Computed values

With r2SCAN+rVV10, we obtain for Zn2CrS4 (space group C2/m) a cell volume per atom of 18.9 A^3/atom. Calculations on WSnCoO6 (space group P-31c) with r2SCAN+U+rVV10 yield a cell volume per atom of 11.1 A^3/atom.